DFT results

Formula; Functional; Interfacial energy γ [J/m²]
ZrAg/AlN(10-10) Schottky junction; DFT (r2SCAN); 1.80